{"formula": "Ge2SiC3", "sg": "P3m1", "xc": "MACE-MPA-0 (machine-learned potential)", "formation energy from the elements [eV atom⁻¹]": 0.30}